{"compound": "Pt(111), with a quarter layer of O in fcc hollows (2×2)", "system": "band of the antisymmetric Pt-O stretch of O bonded to three Pt (8 modes per cell), supercell cross-section 1.1 nm²", "method": "r2SCAN+rVV10", "bond length averaged over the stretching bonds [Å]": 2.019, "Cartesian harmonic force constant k coupling the two atoms along their bond [eV/Å²]": 9.4}
{"compound": "fluorinated monoclinic HfO2(-111), with 18.3 F per nm²", "system": "one impact of a neutral 50 eV Ar atom, incident along the normal, on a line that passes 1.14 Å from F 1.0 Å above the top and 1.30 Å from Hf 0.5 Å below the top, slab at 0 K", "method": "r2SCAN+rVV10 on r2SCAN geometries", "remark": "not checked against measurements; one trajectory, not a mean", "lasting energy change (of the relaxed slab holding the Ar and whatever left it, at rest, over the untouched slab and the free projectile) [eV]": 7.51}
{"compound": "adsorbate-free GaN(10-10)", "system": "reaction AlCl3(g) → AlCl2* + Cl* (dissociative adsorption; AlCl2 goes to the N atom and Cl to the Ga atom) at two top atoms that surface each other across a trough (bare Ga and bare N), periodic surface cell, 1.32 nm²", "method": "r2SCAN+rVV10", "remark": "this method missed its lab check on barriers", "barrier height referenced to the adsorbed state [eV]": 0.26, "transition-state energy relative to the separated reactants [eV]": -3.17, "reverse reaction barrier measured from an intermediate [eV]": 0.15}
{"compound": "tetragonal Nb3Be2", "space_group": "No. 127", "method": "r2SCAN + spin-orbit coupling + Boltzmann transport", "remark": "the same calculation in r2SCAN missed its lab check; the mean free path is too short for Boltzmann transport to be reliable", "electron-phonon resistivity at 673 K along [100] [μΩ-cm]": 119, "phonon-limited electrical resistivity along c at 673 K [μΩ-cm]": 68.1, "directionally averaged electron-phonon resistivity at 673 K [μΩ-cm]": 95.3}
{"compound": "gaseous Al(OMe)3⁻", "system": "doublet, anion of: trimethoxoaluminium", "method": "ωB97X-D3(BJ)", "remark": "the ion is at best metastable", "distance from central Al to ligand O [Å]": 1.760, "angle O-Al-O [°]": 109}
{"compound": "Ti2CN", "space_group": "I41/amd", "system": "an ordered alloy", "method": "r2SCAN meta-GGA", "a [Å]": 4.272, "unit cell dimension c [Å]": 8.582, "ΔEf (against diamond) [eV atom⁻¹]": -1.54}
{"compound": "gas-phase dissociative electron attachment e⁻ + Zr(MeCp)2(OMe) → Zr(MeCp)(OMe)⁻ + MeCp", "method": "r2SCAN-D4//ωB97X-D3(BJ)", "remark": "not checked against measurements; a ground state's spin is unsure", "thermodynamic threshold energy at 0 K [eV]": 3.81}
{"compound": "gas-phase reaction ZnMe(NMe2) → ZnHMe + MeN=CH2", "method": "ωB97M-V//PBE0-D3(BJ)", "remark": "not checked against measurements", "molar enthalpy of reaction, Δ_rH_m, at 298 K [kJ mol⁻¹]": 99.0, "ΔG (298 K, 1 bar) [kJ mol⁻¹]": 57, "ΔG (500 K, 1 bar) [kJ mol⁻¹]": 26, "ΔG (700 K, 1 bar) [kJ mol⁻¹]": -5}
{"compound": "SiO2 glass", "system": "reaction Si-O + NH3 → Si-NH2 + H-O of one molecule with one Si-O bond, mean of representative bonds, n = 3", "method": "r2SCAN+rVV10", "remark": "barely checked against measurements; a learned potential made the glass; probably about 0.2 eV too low, to judge by coupled cluster on molecules; at some sites it includes the molecule's move from another atom, where it may react more easily", "Ea (from the molecule's lowest state next to the bond) [eV]": 2.15}
{"compound": "gaseous Ru(CO)4(OH2)", "method": "ωB97M-V//PBE0-D3(BJ)", "ground-state spin multiplicity": 1}
{"compound": "tetragonal moly disilicide", "space_group": "No. 139", "system": "C11b-type, uniaxial deformation normal to the (100) plane, zero transverse strain", "method": "RPBE", "remark": "past the first instability in r2SCAN", "true tensile stress at 18% strain [GPa]": 39.0, "true tensile stress at 21% strain [GPa]": 39.1, "true tensile stress at 24% strain [GPa]": 38.2}
{"compound": "Ru(0001) slab with an ordered (2×2) overlayer of O adatoms in threefold hcp positions (¼ monolayer)", "system": "F atom (bonded to 2 Ru of the surface) of reacted CF2 (split into CF (on Ru) and F (on Ru)), adsorbate coverage of 0.99 per nm²", "method": "r2SCAN+rVV10", "remark": "other products may be lower", "d_min(F_ads–Ru_surf) [Å]": 2.08, "max. F-Ru bond length (adsorbate-substrate) [Å]": 2.22, "height along the surface normal, measured from the adsorbate-free slab's topmost heavy atom [Å]": 0.5}